Computed values

| formula | space group | theory | result |
|---|---|---|---|
| GdAu2Zn3 | P6/mmm | r2SCAN | mean Bader basin volume (Gd) 18.5 Å³; mean Bader basin volume (Au) 21.9 Å³; mean Bader basin volume (Zn) 15.5 Å³ |
| TiCaKCl₆ | No. 15 | r²SCAN+U+rVV10 | magnetic moment 0.11 μB per atom |
| PdPtGa4 | P4/mmm | r2SCAN | interband ε2 (0.5 eV) 38; interband ε2 (0.75 eV) 18; interband ε2 (1 eV) 20; interband ε2 (1.25 eV) 14; interband ε2 (1.5 eV) 8.5; interband ε2 (2 eV) 5.5 |
| C4H4Al2Br6N2 | P21/c | r²SCAN+rVV10 | electrons per atom (filled shells, Al 3p) 1.0; band centre from the valence band top (filled shells, Al 3p) -2.35 eV; electrons per atom (filled shells, C 2p) 2.4; band centre from the valence band top (filled shells, C 2p) -5.41 eV; electrons per atom (filled shells, N 2p) 3.1; band centre from the valence band top (filled shells, N 2p) -5.44 eV |
| In₃PbTl₃Br₈ | No. 166 | r²SCAN+rVV10 | mean Bader charge (Tl) 0.67 e; mean Bader charge (Pb) 1.20 e; mean Bader charge (In) 0.73 e; mean Bader charge (Br) -0.67 e |
| Tc2H | P-3m1 | r2SCAN | interband ε2 (3 eV) 32; interband ε2 (5 eV) 12 |
| Ca₈As₅Br | No. 82 | r²SCAN + spin-orbit coupling | valence split off energy 0.22 eV; valence spin splitting 0.00 meV; conduction spin splitting 0.00 meV |
| Pd₂ZrSrSb₂ | No. 164 | r2SCAN | formation energy -0.94 eV per atom |